Computed values

## NbScS<sub>4</sub> (P2/c)
HSE06 hybrid DFT results
avg. distance from Sc to its 6 NNs: 2.574 Å

## Cu<sub>3</sub>ScY<sub>2</sub>O<sub>6</sub> (C2/m)
HSE06 hybrid DFT results
avg. distance from Sc to its 6 NNs: 2.139 Å
avg. distance from Y to its 6 NNs: 2.271 Å

## Sr2ScIn3O8 (Cm)
r2SCAN meta-GGA results
avg. distance from Sc to its 6 NNs: 2.163 Å
avg. distance from In to its 6 NNs: 2.216 Å

## Sc<sub>3</sub>LuC<sub>2</sub>F<sub>4</sub> (Cm)
r²SCAN+D3(BJ) results
avg. distance from Sc to its 6 NNs: 2.243 Å
avg. distance from Lu to its 6 NNs: 2.306 Å